Cl migration by the interstitial mechanism in Ni3Si (Pm-3m) (at the highest saddle for diffusion in three dimensions, Cl next to 4 Ni and 1 Si, host Ni displaced off the lattice sites) was studied in r2SCAN meta-GGA, where its vibrational energy ħω of Cl in the fixed host (lower of two modes across the path) equals 32 meV and its vibrational energy ħω of Cl in the fixed host (higher of two modes across the path) equals 63 meV.